Computed values

Calculations on trigonal Mg2Cd2O3(OH)2 (space group No. 164) with r²SCAN+SOC yield a VB spin splitting of 0.00 meV, a k-linear spin-splitting coefficient of the valence band of 0.00 eV Å, a magnitude of the conduction-band spin splitting of 0.00 meV and a spin-splitting parameter α of the conduction band of 0.00 eV Å.
Calculations on BaAg2ZrS4 (space group I222) with r²SCAN+SOC yield a VB spin splitting of 0.00 meV, a k-linear spin-splitting coefficient of the valence band of 0.10 eV Å and a magnitude of the conduction-band spin splitting of 4 meV.
Calculations on trigonal CsPtIO6 (space group No. 149) with r²SCAN+SOC yield a VB spin splitting of 130 meV and a magnitude of the conduction-band spin splitting of 160 meV.
With r²SCAN+SOC, we obtain for orthorhombic La2GeO4Se (space group No. 57) a VB spin splitting of 0.00 meV, a k-linear spin-splitting coefficient of the valence band of 0.00 eV Å, a magnitude of the conduction-band spin splitting of 0.00 meV and a spin-splitting parameter α of the conduction band of 0.00 eV Å.